DFT results

amorphous ternary oxide containing gallium and zinc in a mole ratio of 1 to 1, Zn atom (bonded to 5 O at 1.91 to 2.28 Å), defect-free, quenched sample 6 by r²SCAN with semicore states (remark: such values missed their lab check; a learned potential made the glass; the sign means little, as η is near 1) => ⁶⁷Zn quadrupolar coupling constant C_Q 13.4 MHz
amorphous ternary oxide containing gallium and zinc in a mole ratio of 1 to 5, Zn atom (bonded to 4 O; 2.96 Å from the defect) at an O vacancy holding two H (charge +2; as one H on metal and a hydroxyl; the missing O was bonded to 4 Zn; nearest metals Zn at 1.9 Å, Zn at 1.9 Å, Zn at 2.3 Å, Zn at 2.9 Å and Zn at 3.1 Å) by r²SCAN (remark: such values missed their lab check; a learned potential made the glass) => ⁶⁷Zn quadrupolar coupling constant C_Q 32.2 MHz, asymmetry parameter of the nuclear quadrupole interaction 0.23
amorphous In-Ga-Zn-O (In:Ga:Zn = 2:1:3), Zn atom (bonded to 4 O; 2.27 Å from the defect) at interstitial H (charge +1; as a hydroxyl; nearest metals Zn at 2.3 Å, Zn at 2.5 Å, Zn at 2.5 Å, Zn at 2.6 Å and Ga at 2.8 Å) by HSE06 on r²SCAN geometries (remark: such values missed their lab check; a learned potential made the glass; the sign means little, as η is near 1) => ⁶⁷Zn quadrupolar coupling constant C_Q 26.2 MHz
amorphous ternary oxide containing indium and zinc in a mole ratio of 1 to 3, Zn atom (bonded to 4 O; 2.41 Å from the defect) at interstitial H (charge -1; as H on metal; nearest metals Zn at 1.6 Å, In at 1.9 Å, Zn at 2.4 Å, Zn at 3.1 Å and Zn at 3.4 Å) by HSE06 on r²SCAN geometries (remark: such values missed their lab check; a learned potential made the glass; usually not the lowest form at this charge; the sign means little, as η is near 1) => ⁶⁷Zn quadrupolar coupling constant C_Q 30.5 MHz
amorphous In-Ga-Zn-O (In:Ga:Zn = 3:2:1), Zn atom (bonded to 4 O; 3.80 Å from the defect) at an O vacancy holding one H (charge -1; as H on metal; the missing O was bonded to 2 In, 1 Ga and 1 Zn; nearest metals Ga at 2.1 Å, In at 2.1 Å, Zn at 2.5 Å, In at 2.5 Å and In at 3.6 Å) by LAK on r²SCAN geometries (remark: such values missed their lab check; a learned potential made the glass; metals trap two of the electrons, and in HSE06 such forms are almost never as stable as charge +1; includes a lasting rearrangement of the glass) => ⁶⁷Zn quadrupolar coupling constant C_Q 36.4 MHz
amorphous In-Ga-Zn-O (In:Ga:Zn = 10:1:1), Zn atom (bonded to 4 O; 3.80 Å from the defect) at an O vacancy holding one H (charge +1; as H on metal; the missing O was bonded to 3 In and 1 Ga; nearest metals Ga at 1.8 Å, In at 2.2 Å, In at 2.5 Å, In at 2.8 Å and In at 3.6 Å) by LAK on r²SCAN geometries (remark: such values missed their lab check; a learned potential made the glass; the structure isn't a minimum in HSE06) => ⁶⁷Zn quadrupolar coupling constant C_Q 27.3 MHz
amorphous ternary oxide containing indium and zinc in a mole ratio of 1 to 5, Zn atom (bonded to 4 O; 3.01 Å from the defect) at interstitial H (charge +1; as a hydroxyl; nearest metals Zn at 2.3 Å, Zn at 2.4 Å, Zn at 2.6 Å, Zn at 2.7 Å and Zn at 2.8 Å) by HSE06 on r²SCAN geometries (remark: such values missed their lab check; a learned potential made the glass; includes a lasting rearrangement of the glass) => ⁶⁷Zn quadrupolar coupling constant C_Q 35.7 MHz
amorphous In-Ga-Zn-O (In:Ga:Zn = 1:3:6), Zn atom (bonded to 4 O at 1.93 to 2.05 Å), defect-free, quenched sample 5 by r²SCAN with semicore states (remark: such values missed their lab check; a learned potential made the glass) => ⁶⁷Zn quadrupolar coupling constant C_Q -17.3 MHz
amorphous ternary oxide containing gallium and zinc in a mole ratio of 1 to 2, Zn atom (bonded to 4 O; 3.15 Å from the defect) at interstitial H (charge -1; as H on metal; nearest metals Zn at 1.6 Å, Zn at 1.7 Å, Zn at 2.9 Å, Zn at 3.1 Å and Ga at 3.2 Å) by LAK on r²SCAN geometries (remark: such values missed their lab check; a learned potential made the glass; usually not the lowest form at this charge; the sign means little, as η is near 1) => ⁶⁷Zn quadrupolar coupling constant C_Q 15.9 MHz
amorphous In-Zn oxide (In:Zn = 2:1), Zn atom (bonded to 4 O at 1.93 to 2.05 Å), defect-free, quenched sample 4 by r²SCAN with semicore states (remark: such values missed their lab check; a learned potential made the glass) => ⁶⁷Zn quadrupolar coupling constant C_Q 21.8 MHz
amorphous In-Ga-Zn-O (In:Ga:Zn = 1:1:4), Zn atom (bonded to 4 O; 3.89 Å from the defect) at interstitial H (charge -1; as H on metal; nearest metals Zn at 1.7 Å, In at 2.0 Å, Zn at 2.8 Å, In at 3.3 Å and Zn at 3.4 Å) by HSE06 on r²SCAN geometries (remark: such values missed their lab check; a learned potential made the glass; usually not the lowest form at this charge) => ⁶⁷Zn quadrupolar coupling constant C_Q 21.7 MHz
amorphous In-Ga-Zn-O (In:Ga:Zn = 1:1:2), Zn atom (bonded to 5 O at 1.97 to 2.45 Å), defect-free, quenched sample 7 by r²SCAN with semicore states (remark: such values missed their lab check; a learned potential made the glass) => ⁶⁷Zn quadrupolar coupling constant C_Q 18.0 MHz
amorphous In-Ga-Zn-O (In:Ga:Zn = 1:2:1), Zn atom (neighbours O at 1.92, 1.93 and 1.95 Å; H at 1.71 Å; nearest metal Ga at 3.12 Å; 1.71 Å from the defect) at an O vacancy holding one H (charge +1; as H on metal; the missing O was bonded to 2 In, 1 Ga and 1 Zn; nearest metals Zn at 2.0 Å, In at 2.2 Å, In at 2.3 Å, Ga at 2.5 Å and In at 3.3 Å) by LAK on r²SCAN geometries (remark: such values missed their lab check; a learned potential made the glass) => ⁶⁷Zn quadrupolar coupling constant C_Q 13.6 MHz, asymmetry parameter of the nuclear quadrupole interaction 0.60
amorphous In-Zn oxide (In:Zn = 1:2), Zn atom (bonded to 4 O; 3.62 Å from the defect) (the lower in coupling of 2 such) at interstitial H (charge -1; as H on metal; nearest metals Zn at 1.7 Å, Zn at 1.7 Å, Zn at 2.6 Å, Zn at 2.7 Å and Zn at 2.9 Å) by HSE06 on r²SCAN geometries (remark: such values missed their lab check; a learned potential made the glass; usually not the lowest form at this charge; includes a lasting rearrangement of the glass) => ⁶⁷Zn quadrupolar coupling constant C_Q -11.7 MHz
amorphous In-Ga-Zn-O (In:Ga:Zn = 5:1:6), Zn atom (bonded to 4 O at 1.93 to 2.11 Å), defect-free, quenched sample 6 by LAK on r²SCAN geometries (remark: such values missed their lab check; a learned potential made the glass) => ⁶⁷Zn quadrupolar coupling constant C_Q 29.9 MHz
amorphous In-Zn oxide (In:Zn = 1:1), Zn atom (bonded to 4 O; 3.93 Å from the defect) at interstitial H (charge -1; as a hydroxyl; nearest metals Zn at 2.5 Å, In at 2.6 Å, In at 2.8 Å, Zn at 2.8 Å and In at 3.5 Å) by r²SCAN (remark: such values missed their lab check; a learned potential made the glass; it may ionize in a larger cell; metals trap two of the electrons, and in HSE06 such forms are almost never as stable as charge +1; includes a lasting rearrangement of the glass) => ⁶⁷Zn quadrupolar coupling constant C_Q 20.4 MHz, asymmetry parameter of the nuclear quadrupole interaction 0.39